Calculated properties

Task: estimate the r²SCAN result for Pt₂PdSi (Cmcm, #63).
Answer: modulus of rigidity (G) 41.4 GPa, Young's modulus 117 GPa, Poisson ratio 0.41, volumetric mass density 14.7 g/cm3, incompressibility K 215 GPa and universal elastic anisotropy index 1.1

Q: What does r²SCAN+rVV10 give for Tl3Pb2NpTe6 (C2/m)?
A: The Np magnetic moment is 3.31 Bohr magnetons.

Task: estimate the r²SCAN result for EuYAl₆(BO₃)₈ (C2, #5).
Answer: magnetic polarization J 0.19 T

Q: What does r²SCAN give for Ag₄Au₃Ga₂ (C2/m, #12)?
A: The lightness in the CIE L*a*b* color space is 90, the CIELAB a* is -1, the colour coordinate b* is 6 and the chroma C* is 6.

Task: estimate the r²SCAN result for CaZnSnAs₂ (Cmc2₁, #36).
Answer: Zn 3d electron count per atom (filled states) 10, normalized first moment of the occupied Zn 3d projected density of states about the VBM -7.26 eV, Sn 5s electron count per atom (filled states) 1.7, normalized first moment of the occupied Sn 5s projected density of states about the VBM -6.35 eV, Sn 5p electron count per atom (filled states) 2.3 and As 4s electron count per atom (filled states) 1.7

Q: What does r²SCAN give for Nb₅Rh₄Ir (P4/mmm, #123)?
A: The unscreened Drude ħω_p is 7.19 eV, the minimum Drude plasma frequency over polarization directions is 6.75 eV, the energy of the lowest plasmon mode is 12.31 eV, the solar absorptance αs (opaque) is 34 %, the daylight transmittance of a 10 nm film is 12 % and the hyperbolic spectral bandwidth Δ(ħω) is 0.00 eV.

Task: estimate the r²SCAN result for V₂CrCo (P4/mmm, #123).
Answer: vanadium electric field gradient (Vzz) 1.30 ×10²¹ V/m², EFG asymmetry (V) 0.79, magnitude of the V quadrupole coupling constant 1.63 MHz, position of the highest-frequency peak in the vanadium NQR spectrum 0.326 MHz, chromium electric field gradient (Vzz) -2.15 ×10²¹ V/m² and EFG asymmetry (Cr) 0.00

Q: What does r²SCAN give for Ca₃RhO₆ (R3̄, #148)?
A: The hull distance is 35 meV atom⁻¹, the cohesive energy (E_coh) is 5.11 eV atom⁻¹ and the volumetric mass density is 3.87 g/cm3.

Task: estimate the r²SCAN result for DyRh2Ge2 (I4/mmm) (remark: metallic, and in good metals electrons carry most of the heat).
Answer: Pugh's ratio B/G 2.06, longitudinal wave speed cL 4.97 km s⁻¹, transverse elastic wave velocity vt 2.70 km s⁻¹, average speed of sound 3.01 km s⁻¹, Debye temperature (ΘD) 346 K and glass limit of κ_lat 0.86 W m⁻¹ K⁻¹

Task: estimate the r²SCAN result for HfZrFeGe2 (C2/m).
Answer: hafnium electric field gradient (Vzz) -5.56 ×10²¹ V/m², EFG asymmetry (Hf) 0.39, magnitude of the Hf quadrupole coupling constant 453 MHz, position of the highest-frequency peak in the hafnium NQR spectrum 95.6 MHz, zirconium electric field gradient (Vzz) 3.64 ×10²¹ V/m² and EFG asymmetry (Zr) 0.66

Task: estimate the r²SCAN result for Zn₆VO₄(PO₄)₃ (P1, #1).
Answer: hole effective mass mh* at 14° from [010] 4.3 m_0, hole effective mass at 2° from the a axis 4.9 m_0 and hole effective mass at 14° from the c* axis 14 m_0

Task: estimate the r²SCAN result for PuS (R3̄m, #166).
Answer: interband contribution to ε2 at 3 eV 5.6 and interband contribution to ε2 at 5 eV 4.8

Q: What does r²SCAN+rVV10 give for LaH₂I₃ (C2/m, #12)?
A: The average Bader charge of La is 1.89 e, the average Bader charge of H is -0.01 e and the average Bader charge of I is -0.62 e.

Task: estimate the r²SCAN+U result for CuZnCoF₆ (C2/c, #15).
Answer: bulk modulus K 90 GPa

Q: What does r²SCAN give for Mg₅PdAu₆ (Immm, #71)?
A: The C11 is 157 GPa, the C12 is 102 GPa, the C13 is 53.0 GPa, the C22 is 110 GPa, the C23 is 100 GPa and the C33 is 152 GPa.

Q: What does r²SCAN+rVV10 give for Ca₃Ag₄Bi₄ (Immm, #71)?
A: The reflectance at 450 nm is 52 %, the reflectance at 550 nm is 49 %, the reflectance at 633 nm is 46 % and the reflectance at 650 nm is 46 %.

Task: estimate the r²SCAN result for BaAu₂ZnAl (I4̄m2, #119).
Answer: hyperbolic spectral bandwidth Δ(ħω) 0.00 eV and mean interband ε″ (800–2500 nm) 28

Task: estimate the r²SCAN result for KLa(SO₄)₂·H₂O (P3₂21, #154).
Answer: magnitude of the La quadrupole coupling constant 21.1 MHz, position of the highest-frequency peak in the lanthanum NQR spectrum 4.04 MHz, hydrogen electric field gradient (Vzz) 4.14 ×10²¹ V/m², EFG asymmetry (H) 0.12, magnitude of the H quadrupole coupling constant 0.286 MHz and position of the highest-frequency peak in the hydrogen NQR spectrum 0.223 MHz

Q: What does r²SCAN+rVV10 give for BaSn₃S₄ (Pm, #6)?
A: The normalized first moment of the occupied S 3p projected density of states about the VBM is -2.97 eV.

Task: estimate the r²SCAN result for Mg₂NiP (Amm2, #38).
Answer: Ni 3d electron count per atom (filled states) 9.0, nickel 3d band centre (filled states only, Fermi level at zero) -2.03 eV, P 3p electron count per atom (filled states) 4.5 and phosphorus 3p band centre (filled states only, Fermi level at zero) -3.98 eV

Task: estimate the r²SCAN result for BaCu3V2O8(OH)2 (C2/m).
Answer: minimum O–H interatomic distance 1.01 angstrom, minimum V–O interatomic distance 1.68 angstrom, minimum Cu–O interatomic distance 1.88 angstrom and minimum Ba–O interatomic distance 2.71 angstrom

Q: What does r²SCAN shifted to the HSE06 gap give for MgScON (P4/mmm)?
A: The computed absorption threshold measured from the band-gap energy is 0.00 eV, the E_onset (direct absorption, α = 10/μm) is 2.28 eV, the α_dir(589 nm) is 5.2 per μm and the ideal solar cell efficiency for a 0.5 μm thick absorber with direct absorption only is 22.4 %.

Q: What does r²SCAN give for Sc5BTe4 (I4/m)?
A: The computed Eg (with SOC) is 0.00 eV.

Q: What does r²SCAN give for Ba₄YNb₃O₁₂ (Im3̄m, #229)?
A: The lightness in the CIE L*a*b* color space is 34, the CIELAB a* is -7, the colour coordinate b* is -10 and the chroma C* is 12.

Q: What does r²SCAN give for Ni7ZnSb2As2 (I4/mmm)?
A: The DOS(EF) (with SOC) is 0.61 per eV per atom.

Q: What does r²SCAN give for RhPd₂AuIn₄ (R3̄m, #166)?
A: The lightness in the CIE L*a*b* color space is 76, the CIELAB a* is 5, the colour coordinate b* is 4 and the chroma C* is 7.

Task: estimate the r²SCAN result for LaPdBN (P4/nmm, #129).
Answer: mean La Bader volume 19.8 Å^3, mean Pd Bader volume 16.7 Å^3, mean B Bader volume 6.2 Å^3 and mean N Bader volume 15.3 Å^3

Task: estimate the HSE result for Cu(IO₃)₂·2H₂O (P2₁/c, #14).
Answer: computed direct band gap 4.08 eV and computed Eg (with SOC) 4.01 eV

Q: What does r²SCAN give for PdNb₂O₆ (C2/c, #15)?
A: The Pd 4d electron count per atom (filled states) is 8.5, the normalized first moment of the occupied Pd 4d projected density of states about the VBM is -1.78 eV, the Nb 4d electron count per atom (filled states) is 2.5, the normalized first moment of the occupied Nb 4d projected density of states about the VBM is -4.89 eV, the O 2p electron count per atom (filled states) is 4.8 and the normalized first moment of the occupied O 2p projected density of states about the VBM is -3.84 eV.

Task: estimate the r²SCAN result for TaIr₂Ge₂ (Pnnm, #58).
Answer: D(EF) 0.40 per eV per atom

Q: What does r²SCAN give for Y₂MgRh₃ (P3̄m1, #164)?
A: The λ at the reflectance dip is 420 nm and the reflectance at the local minimum of the reflection spectrum is 36 %.

Task: estimate the r²SCAN result for EuZn₂ (Imma, #74).
Answer: magnetization M 0.00 μB per atom